First-principles data

formula, theory, remark, rate constant k(100 °C) per path for descent of the step by the exchange mechanism [s⁻¹], rate constant k(250 °C) per path for descent of the step by the exchange mechanism [s⁻¹], rate constant k(400 °C) per path for descent of the step by the exchange mechanism [s⁻¹]
a single Bi adatom at a B step (with a triangular microfacet) of Ti(0001), transition-state theory on RPBE with PBEsol's prefactor, "the same calculation in r2SCAN+rVV10 missed its lab check on barriers; the prefactor is assumed, and may be tenfold off; only a scale, as the barrier is under 3 kT", 5.7e+10, 1.3e+11, 2e+11